Calculated properties

[DFT (r2SCAN)] ordered Sr₀.₅Ca₀.₅Zn [Amm2]: 3d-projected electron count per Zn site in the occupied bands = 10, mean energy of the filled zinc 3d states measured from the Fermi level = -7.35 eV
[DFT (r2SCAN)] HfFeAs [Pnma]: 5d-projected electron count per Hf site in the occupied bands = 3.4, mean energy of the filled hafnium 5d states measured from the Fermi level = -3.13 eV, 3d-projected electron count per Fe site in the occupied bands = 6.8, mean energy of the filled iron 3d states measured from the Fermi level = -2.81 eV, 4s-projected electron count per As site in the occupied bands = 1.4, mean energy of the filled arsenic 4s states measured from the Fermi level = -12.96 eV
[r²SCAN+rVV10] Cs₂RbAgCl₅ [Cmc2₁]: 5p-projected electron count per Cs site in the occupied bands = 6.0, mean energy of the filled cesium 5p states measured from the Fermi level = -6.90 eV, 4p-projected electron count per Rb site in the occupied bands = 6.0, mean energy of the filled rubidium 4p states measured from the Fermi level = -9.57 eV, 4d-projected electron count per Ag site in the occupied bands = 9.5, mean energy of the filled silver 4d states measured from the Fermi level = -3.32 eV
[DFT (r2SCAN)] C49-TiSi₂: 3d-projected electron count per Ti site in the occupied bands = 3.2, mean energy of the filled titanium 3d states measured from the Fermi level = -2.54 eV, 3p-projected electron count per Si site in the occupied bands = 2.8, mean energy of the filled silicon 3p states measured from the Fermi level = -4.58 eV